At the r²SCAN level, ThIrSb (space group Pnma) shows a formation energy from the elements of -1.0 eV per atom. According to G0W0 from r2SCAN (with r2SCAN's spin-orbit coupling added), In₂Ca₃P₄ (space group No. 58) has a calculated lowest direct G₀W₀ quasiparticle gap including SOC of 1.68 eV and a calculated minimum direct gap minus fundamental gap from G0W0 with spin-orbit coupling of 0.00 eV. According to r2SCAN+rVV10, Zn₂P₂S₆ (space group No. 12) has a formation energy from the elements of -0.5 eV per atom. According to HSE06+D3, Pb₃Se₂Br₂ (space group No. 166) has a formation energy from the elements of -0.7 eV per atom. At the PBEsol level, CuPSe₃ (space group No. 148) shows a formation energy from the elements of -0.1 eV per atom. According to r²SCAN, Nb₉S (space group No. 123) (non-spin-polarized) has a volume per atom of 17 Å3/atom. At the linear response in PBEsol level, NbP (space group No. 194) shows an electron-phonon interaction constant λ of 0.32. At the r²SCAN level, Mg₂BaSi₂ (space group No. 139) shows a formation energy from the elements of -0.4 eV per atom. At the HSE06 level, ordered Hf₀.₅Zr₀.₅O₂ (space group No. 88) shows a calculated energy band gap of 6.0 eV. At the r²SCAN level, Cs2HfF6 (space group P-3m1) (gap: HSE06, wavelength: 589, thickness: 500) shows a calculated Kane parameter E_p for the transition across the lowest direct bandgap of 0.64 eV. According to HSE06+D3, ordered HfNI₀.₅Br₀.₅ (space group No. 25) has a calculated energy band gap of 2.8 eV. According to self-consistent phonons (a learned potential corrected by PBEsol, on DFT's structure as the potential relaxed it when warm), Cs2NaErCl6 (space group Fm-3m) has a SCPH anharmonicity score at 300 K for the structure relaxed by a PBEsol-corrected machine-learned interatomic potential of 0.38.